{"formula": "gas-phase reaction IrCl(CO)2 → IrCl(CO) + CO", "xc": "a collision-limit estimate on PBE0-D3(BJ)", "remark": "not checked against measurements; spin-orbit coupling is treated only roughly", "log10 of an upper bound on the high-pressure rate constant in s⁻¹ at 200 °C": -11.5, "log10 of an upper bound on the high-pressure rate constant in s⁻¹ at 300 °C": -6.4, "log10 of an upper bound on the high-pressure rate constant in s⁻¹ at 400 °C": -2.9}
{"formula": "α-cristobalite SiO2(101) with a surface fluorine density of 4.9 nm⁻²", "case": "etch step (*O)3SiF + Cl(g) → (*O)2SiClF + *O• (Cl• breaking the Si-O back bond, from the Si side), in-plane cell area of 1.63 nm²", "xc": "r2SCAN+rVV10", "E_HOMO − E_vac of the slab before reaction [eV]": -9.39, "lowest unoccupied level of the slab relative to the vacuum level before reaction [eV]": -2.32, "change Δp in the outward component of the cell's electric dipole moment from the starting surface to the activated complex [e Å]": -0.11}
{"formula": "homogeneous gas reaction in which W(CO)5 oxidatively adds N2H4 to afford W(NH2)2(CO)5", "xc": "PW6B95-D3(BJ) on a saddle from the learned potential OrbMol-v2", "remark": "not checked against measurements; DFT didn't confirm this saddle", "electronic energy of the singlet transition state relative to the separated reactants [kJ/mol]": 140.8}
{"formula": "B1 MgO with 2 substitutional Be on the Mg sublattice per 16-formula-unit supercell", "case": "one quasi-random cell, (111) film clamped to the lattice of TiN, space group P1, pseudocubic axes a ≤ b ≤ c", "xc": "PBEsol on r2SCAN+rVV10 geometries", "remark": "this method missed its lab check", "aa component of the electronic dielectric tensor": 3.19, "ε^∞_bb": 3.19, "high-frequency dielectric constant along c": 3.21}
{"formula": "bare Ag(100) following bromine adsorption, 9.0 × 10¹⁴ cm⁻² Br added", "case": "reaction Br(g) → Br(surface), cell area 1.33 nm²", "xc": "RPBE//r2SCAN+rVV10", "remark": "r2SCAN+rVV10 missed its lab check; a rebuilt layer, which a real surface needn't reach", "mean energy change of the reaction on going from zero to this coverage [eV]": -2.03}
{"formula": "the gas-phase dissociative electron attachment e⁻ + AlHMe2 → AlMe2⁻ + H", "xc": "CCSD(T)//ωB97X-D3(BJ)", "remark": "not checked against measurements", "thermodynamic threshold energy at 0 K [eV]": 2.65}
{"formula": "splitting of surface-bound Mo(NH2)I2 into surface-bound Mo(NH)I2 and one hydrogen adatom on the (001) face of beta-Mo2N terminated by molybdenum and nitrogen", "xc": "RPBE//rev-vdW-DF2", "remark": "the program warned about an electronic state", "intrinsic activation energy of the surface step, from the adsorbed reactant [eV]": 1.64}
{"formula": "amorphous HfO2", "case": "one N2 molecule, at one cell's bottleneck, centred 1.35 Å from the nearest atom of the undisturbed glass, closest contact N to O 2.12 Å", "xc": "rev-vdW-DF2 on r2SCAN+rVV10 geometries", "remark": "not checked against measurements; a learned potential made the glass; bonds of the glass change; for the intact gas, which may also react with the glass; the gas reacts beyond the saddle; a lower path may be missing", "energy barrier for permeation from the gas phase to the highest saddle point on the most favourable path through the glass [eV]": 6.23, "bottleneck energy of the easiest diffusion path through the glass, relative to the most stable site [eV]": 4.45}
{"formula": "one molybdenum atom incorporated on the tantalum sublattice of TaSi2 at 4.2 Å below the silicon-terminated (10-12) face", "xc": "rev-vdW-DF2", "height h of Mo above the top atoms of the bare surface [angstrom]": -4.17, "Mo off-centering distance [angstrom]": 0.02, "Mo–Si nearest-neighbour distance [angstrom]": 2.58, "Bader charge on Mo [e]": 0.22, "max. host atom displacement [angstrom]": 0.04}
{"formula": "the gas-phase dissociative electron attachment e⁻ + C6H5Br → Ph + Br⁻", "case": "parent molecule: bromobenzene", "xc": "CCSD(T)//ωB97X-D3(BJ)", "remark": "not checked against measurements", "thermodynamic threshold energy at 0 K [eV]": 0.21}
{"formula": "gaseous C2H3F", "case": "name: fluoroethylene", "xc": "binary-encounter-Bethe (BEB) theory on Hartree-Fock orbitals with an ωB97M-V threshold", "maximum total ionisation cross section by electron impact [Å²]": 5.35}
{"formula": "hydrogenated amorphous silicon nitride (SiN:H) with 20% H (modelled as Si44N62H26)", "case": "one NH3 molecule, at one cell's bottleneck, in a ring of 6 Si and 6 N atoms, centred 0.63 Å from the nearest atom of the undisturbed glass, closest contact H to N 1.76 Å", "xc": "r2SCAN+rVV10", "remark": "not checked against measurements; the glass is a bond-switching model; for the intact gas, which may also react with the glass", "energy barrier for permeation from the gas phase to the highest saddle point on the most favourable path through the glass [eV]": 1.59, "bottleneck energy of the easiest diffusion path through the glass, relative to the most stable site [eV]": 2.41, "ΔZPE (permeation barrier) [eV]": 0.17}
{"formula": "MoO2Cl(ads) → MoO2(ads) + Cl(ads) on Si-terminated Mo5Si3(110)", "xc": "r2SCAN+rVV10//rev-vdW-DF2", "remark": "the same calculation in rev-vdW-DF2 missed its lab check; the saddle is mainly another motion than the bond's breaking", "intrinsic activation energy of the surface step, from the adsorbed reactant [eV]": 0.84}
{"formula": "formation of the SiH3⁺/NCO⁻ ion pair in electron collisions with free SiH3(NCO) molecules", "xc": "B2GP-PLYP-D3(BJ)//ωB97X-D3(BJ)", "remark": "not checked against measurements", "thermodynamic threshold energy at 0 K [eV]": 9.48}
{"formula": "H-decorated N_O defect in the near-interface region of a-Al2O3 on bixbyite In2O3(001)", "case": "0.1 Å from interface 1, on the bixbyite In2O3 side", "xc": "r²SCAN", "remark": "one site in one model; one charge is only metastable; the passivant doesn't stay bonded at the defect; the same calculation in HSE06 missed its lab check", "+1/0 ionization level above the VBM of bixbyite In2O3 [eV]": -0.02}
{"formula": "ZB GaAs", "case": "arsenic vacancy, total spin moment of 0 μB in the +1 charge state and 1 μB in the 0 charge state", "xc": "r²SCAN", "remark": "one charge is never the lowest (negative U); the carrier changes its orbital on the way; from an extrapolated curve; such barriers missed their lab check, and real ones can be far lower", "classical thermal barrier for electron capture from the 1D configuration-coordinate model, starting charge state +1 [eV]": 0.01}
{"formula": "dissociation of adsorbed CHNH into CNH* and H* on Si-terminated t-WSi2(112) (tetragonal)", "xc": "optB88-vdW//rev-vdW-DF2", "remark": "not checked against measurements; the surface itself rearranges", "reaction energy at infinite separation of the adsorbed species [eV]": -0.03}
{"formula": "short-circuited Al(111)/wurtzite Al0.67Sc0.33N(0001)/Al(111) capacitor", "case": "8 cation planes thick, ordered alloy with zigzag chains of the rarer cation, fcc Al strained to fit the film, abrupt single-domain model, with 2/3 N added for each outermost cation at its top interface", "xc": "TASK on r2SCAN+rVV10 geometries", "remark": "not checked against measurements; an electrode reconstructed", "ΦBn(P↑) − ΦBn(P↓), averaged over both interfaces [eV]": -0.11}
{"formula": "gas-phase adduct of AlF3 with HCl preceding protonolysis to AlClF2 and HF", "case": "singlet spin state", "xc": "PW6B95-D3(BJ)//ωB97X-D3(BJ)", "remark": "not checked against measurements", "enthalpy relative to the separated reactants at 298 K [kJ/mol]": -48.6}
{"formula": "amorphous form of InGaZnO4", "case": "Zn atom (bonded to 4 O; 2.57 Å from the defect) at interstitial H (charge -1; as a hydroxyl; nearest metals Zn at 2.3 Å, Zn at 2.5 Å, Zn at 2.6 Å, In at 2.7 Å and Ga at 3.3 Å)", "xc": "LAK on r2SCAN geometries", "remark": "such values missed their lab check; a learned potential made the glass; it may ionize in a larger cell; metals trap two of the electrons, and in HSE06 such forms are almost never as stable as charge +1", "⁶⁷Zn quadrupolar coupling constant C_Q [MHz]": -18.3}
{"formula": "Si(111), with one H on each top Si atom", "case": "etch step (*Si)SiCl3 + HF(g) + H2O(g) → *SiH + H2O(g) + SiCl3F(g) (HF breaking the last Si-Si back bond, with H2O as the proton's relay), 1.15 nm² cell", "xc": "ωB97M-V//r2SCAN+rVV10 with a CCSD(T) cluster correction", "remark": "not checked against measurements", "total binding energy of the two co-adsorbed molecules before reaction (negative if bound) [eV]": -0.70, "E_rxn, isolated reactants to isolated products [eV]": -0.93, "reaction energy with products still adsorbed, relative to the separated reactants [eV]": -1.36, "combined desorption energy of the two gas-phase products [eV]": 0.42}
{"formula": "OH-covered Cu2O(100) (5.6 bridging OH per nm²), a model for native Cu oxide", "case": "H2 adsorbed on a full inhibitor layer of ethanol (bound by EtOH + OH* → C2H5O* + H2O; 5.6 per nm²), supercell area of 1.43 nm²", "xc": "transition-state theory on rev-vdW-DF2//r2SCAN+rVV10", "remark": "r2SCAN+rVV10 missed its lab check on layers' densities and losses", "log10 of the first-order rate constant for molecular desorption in s⁻¹ at 150 °C": 12.1, "log10 of the first-order rate constant for molecular desorption in s⁻¹ at 250 °C": 12.0, "log10 of the first-order rate constant for molecular desorption in s⁻¹ at 350 °C": 11.9, "log10 of the first-order rate constant for molecular desorption in s⁻¹ at 450 °C": 11.9}
{"formula": "process RuO(OH)2(g) + e⁻ → Ru(OH)2(g) + O⁺(g) + 2e⁻", "xc": "r2SCAN-D4//ωB97X-D3(BJ)", "remark": "not checked against measurements; a ground state's spin is unsure", "thermodynamic threshold energy at 0 K [eV]": 18.84}
{"formula": "IrH(PF3)4 on O-precovered Ir(111) (5.0 O/nm²)", "case": "A = 1.61 nm²", "xc": "RPBE//rev-vdW-DF2", "remark": "the same calculation in rev-vdW-DF2 missed its lab check on clean surfaces", "chemisorption or physisorption energy (negative if bound) [eV]": 0.45}
{"formula": "cubic Y2O3", "case": "interstitial oxygen paired with interstitial oxygen, net charge -2 e", "xc": "r²SCAN", "remark": "such values missed their lab check", "initial-state O 1s core-level shift ΔEB with respect to the perfect crystal for the atom at 4.7 Å from the defect centre [eV]": -0.73, "initial-state O 1s BE shift vs. pristine bulk (one atom at 4.9 Å from the defect center, lower-valued of 2 distinct environments there) [eV]": -0.83, "O 1s BE shift vs. defect-free bulk in the initial-state approximation (single atom 4.9 Å from the defect centre, higher-valued of 2 environments at this distance) [eV]": -0.74}
{"formula": "perovskite SrTiO3 with 6 Ti replaced by Sn in a supercell of 8 formula units", "case": "single-domain crystal at 0 K modeled by one zero-stress SQS, strain held fixed, space group P21, pseudocubic lattice constants a ≤ b ≤ c", "xc": "LDA", "remark": "not checked against measurements; omits the quantum motion that keeps real SrTiO3 non-polar", "differential permittivity along a averaged over fields from −1 to +1 MV/cm": 23.3, "induced polarization along the a axis at E = 1 MV/cm [μC/cm2]": 1.97, "dielectric energy density under a field of 1 MV/cm applied along a [J/cm³]": 0.99}
{"formula": "an O vacancy near the interface of Hf0.5Zr0.5O2/SiO2 on Si(001)", "case": "2.8 Å into the amorphous Hf0.5Zr0.5O2 from interface 3, the second interface of SiO2 with Hf0.5Zr0.5O2, at a site bonded to 1 Hf + 3 Zr", "xc": "HSE06", "remark": "one site in one model; this method missed its lab check", "isotropic hyperfine coupling constant A_iso of the 91Zr nucleus with the most spin density, charge state +1 [MHz]": -73.2}
{"formula": "Si36N22C28H54 model of a-SiCN:H at 39 at% H", "case": "reaction Si-CH3 + HBr → Si-Br + CH4 of one molecule with one Si-CH3 bond, one bond picked for low TS energy, initial length 1.88 Å, attacked Si coordination: 1 N + 3 C, leaving C coordination: 3 H + 1 Si (106°, 112°, 116° to the bond), values at the TS", "xc": "r2SCAN+rVV10", "remark": "the glass is a bond-switching model", "imaginary vibrational frequency with the remaining glass atoms frozen [cm^-1]": 478, "r(Si_attacked–C_leaving) [angstrom]": 2.10, "internuclear distance r between the attacked silicon and the bromine of the attacking molecule [angstrom]": 3.57, "distance between the Br of the molecule and the transferred H [angstrom]": 1.85, "distance between the leaving C and the transferred H [angstrom]": 1.28}
{"formula": "zinc-blende SiGe", "case": "interstitial germanium, ordered compound, not a random alloy, M_tot(q = +1) = 1 μB, M_tot(q = 0) = 0 μB, q = +1 in a local, not global, energy minimum", "xc": "r²SCAN", "remark": "one charge is never the lowest (negative U); the same atoms are lower as another defect; one vibration describes it poorly; one charge would lose its carrier to a band; from an extrapolated curve; such values missed their lab check", "mean number of phonons emitted (Huang–Rhys factor) on relaxing in charge state +1 from the charge 0 geometry": 29}
{"formula": "gas-phase reaction Al(MeCp)(CH3)2 → Al(MeCp) + C2H6", "xc": "optB88-vdW//PBE0-D3(BJ)", "remark": "not checked against measurements", "ΔrH(298 K) [kJ/mol]": 44.6}
{"formula": "gas-phase reaction AlMeCl2 + H2O → AlCl2(OH) + CH4", "xc": "ωB97M(2)//PBE0-D3(BJ)", "remark": "not checked against measurements", "ΔH_rxn at 298 K [kJ/mol]": -122.7}
{"formula": "t-ZrO2 (110) slab in vacuum (P42/nmc, 12 cation layers)", "case": "hkl relative to a 3.6 Å × 3.6 Å × 5.2 Å cell, unpassivated", "xc": "PBEsol on r2SCAN+rVV10 geometries", "remark": "not checked against measurements", "parent bulk phase energy with the monoclinic (P21/c) bulk set to zero [meV per cation]": 78.7}